compound & symmetry & theory & magnetization M [μB/atom] \\
\hline
tetragonal CaTiO3 & - & rev-vdW-DF2 & 0.0 \\
Na3YCl6 & R3 & r²SCAN+rVV10 & 0.0 \\
lithium gadolinium oxide (LiGdO2) & P21/m, #11 & r²SCAN & 0.0 \\
Mg-Cu-Zn-In compound MgCu3ZnIn & R3m, #160 & r²SCAN & 0.0 \\
lanthanum telluride (LaTe2) & I4/mmm, #139 & GGA-PBE & 0.0 \\
barium hafnium selenide (BaHfSe3) & P63/mmc, #194 & GGA-PBE & 0.0 \\
SrIBr & Pnma & vdW-DF3-opt2 & 0.0 \\
Pb3ZnTi3Ge2O14 & P321 & r²SCAN & 0.0 \\